{"formula": "electron-attachment-induced cleavage of vapor-phase Ge(O)H into neutral GeO and the atomic hydrogen anion", "xc": "B2GP-PLYP-D3(BJ)//ωB97X-D3(BJ)", "remark": "not checked against measurements", "0 K thermochemical limit for the reaction [eV]": -0.10}
{"formula": "gas-phase dissociative ionization e⁻ + GaMe2(OEt) → GaMe2⁺ + OEt + 2 e⁻", "xc": "PBE0-D3(BJ)//ωB97X-D3(BJ)", "remark": "not checked against measurements; a structure keeps a stray imaginary mode", "0 K thermochemical limit for the reaction [eV]": 9.75}